DFT results

r2SCAN predicts that CMgMn₂Ru [P4/mmm, no. 123] has a largest on-site spin moment (sphere-integrated) of 3.12 Bohr magnetons and an E(best non-AM order) − E(best AM order) of -189 meV per magnetic atom.